r²SCAN gives SrNiZn [No. 12] an abs. cross section per particle volume (small sphere in water, 400–700 nm) of 20 μm²/μm³ and an abs. cross section per particle volume (small sphere in water, 700–1350 nm) of 6.5 μm²/μm³.

r²SCAN predicts that TaRh2Zn [No. 139] has an abs. cross section per particle volume (small sphere in water, 400–700 nm) of 9.5 μm²/μm³ and an abs. cross section per particle volume (small sphere in water, 700–1350 nm) of 4.6 μm²/μm³.

r2SCAN+rVV10 gives La5AuS4 [No. 12] an abs. cross section per particle volume (small sphere in water, 400–700 nm) of 31 μm²/μm³ and an abs. cross section per particle volume (small sphere in water, 700–1350 nm) of 9.6 μm²/μm³.

r2SCAN+rVV10 predicts that SrAlBi [No. 62] has an abs. cross section per particle volume (small sphere in water, 400–700 nm) of 12 μm²/μm³ and an abs. cross section per particle volume (small sphere in water, 700–1350 nm) of 3.0 μm²/μm³.